First-principles data

crystal & symmetry & functional & reflectance (450 nm) [%] & reflectance (550 nm) [%] & reflectance (633 nm) [%] & reflectance (650 nm) [%] \\
\hline
Zn$_{2}$Ba & C2/c & r2SCAN meta-GGA & 62 & 56 & 53 & 53 \\
InWRh$_{2}$ & P4/mmm & r2SCAN meta-GGA & 53 & 57 & 61 & 62 \\
V$_{2}$Hf & I4/mmm & r2SCAN meta-GGA & 49 & 49 & 49 & 48 \\
MoPt4Cu & C2/m & r2SCAN meta-GGA & 68 & 69 & 69 & 69 \\
Y2Pd3Zn & P63/mmc & r2SCAN meta-GGA & 52 & 55 & 58 & 58 \\
ordered LaGe$_{0.5}$Si$_{1.5}$ & Fmmm & r2SCAN meta-GGA & 54 & 61 & 65 & 65 \\
Y$_{4}$GeAsS$_{2}$ & P2/m & r2SCAN meta-GGA & 30 & 30 & 31 & 31 \\
Y3Mg3IrCuAg & P-6 & r2SCAN meta-GGA & 54 & 55 & 62 & 61 \\
ZnCuHf$_{4}$ & P4/mmm & r2SCAN meta-GGA & 51 & 52 & 50 & 49 \\
GaPd$_{7}$P$_{2}$Te$_{2}$ & I4/mmm & r2SCAN meta-GGA & 65 & 70 & 69 & 69 \\
Ti2Sn3 & Cmce & r2SCAN meta-GGA & 50 & 52 & 54 & 55 \\
Nb$_{8}$Hf & C2/m & r2SCAN meta-GGA & 54 & 52 & 56 & 59 \\
Pd$_{4}$Se & Fdd2 & r2SCAN meta-GGA & 52 & 56 & 59 & 60 \\
ZnPt$_{3}$Ca$_{2}$ & R$\bar{3}$m & r2SCAN meta-GGA & 51 & 52 & 53 & 55 \\
CuIr$_{2}$Mg$_{6}$ & P$\bar{3}$m1 & r2SCAN meta-GGA & 55 & 53 & 54 & 55 \\
NiTiHf & Cmcm & r2SCAN meta-GGA & 51 & 56 & 57 & 59 \\
Al$_{2}$Mo$_{3}$Si$_{4}$ & C2 & r2SCAN meta-GGA & 47 & 46 & 46 & 46 \\
Au$_{2}$Ca$_{5}$ & C2/c & r2SCAN meta-GGA & 66 & 67 & 65 & 65 \\
Ga$_{4}$Zn$_{3}$AgBa$_{2}$ & P$\bar{4}$m2 & r2SCAN meta-GGA & 53 & 53 & 60 & 61 \\
AlRe$_{3}$Sc$_{2}$ & P6$_{3}$/mmc & r2SCAN meta-GGA & 56 & 59 & 56 & 56 \\
Rh6Ir2Pt & C2/m & r2SCAN meta-GGA & 77 & 81 & 81 & 81 \\
YbMg2Sb2 & P-3m1 & r²SCAN+rVV10 & 41 & 33 & 30 & 31 \\
GaWNb$_{6}$ & Pm$\bar{3}$ & r2SCAN meta-GGA & 62 & 61 & 64 & 65 \\
Ga$_{5}$Ir$_{3}$La$_{2}$ & Ibam & r2SCAN meta-GGA & 41 & 46 & 47 & 47 \\
GaAgSc & P6$_{3}$/mmc & r2SCAN meta-GGA & 41 & 47 & 57 & 58 \\
Mg$_{7}$Ba$_{2}$ & R$\bar{3}$m & r2SCAN meta-GGA & 67 & 69 & 70 & 69 \\
Ca2Cu3Si2 & C2/m & r2SCAN meta-GGA & 43 & 49 & 53 & 54 \\
ThGeTe & I4/mmm & r²SCAN+rVV10 & 48 & 40 & 33 & 33 \\
YNi2Cu4 & I4/mmm & r2SCAN meta-GGA & 52 & 55 & 57 & 58 \\
Ga$_{5}$Mg & P$\bar{6}$2m & r2SCAN meta-GGA & 93 & 93 & 93 & 93 \\
Cu$_{4}$Pt$_{5}$Pd & P4/mmm & r2SCAN meta-GGA & 57 & 67 & 70 & 71 \\
SnGa$_{4}$Zn$_{4}$ & C2/m & r2SCAN meta-GGA & 84 & 83 & 83 & 83 \\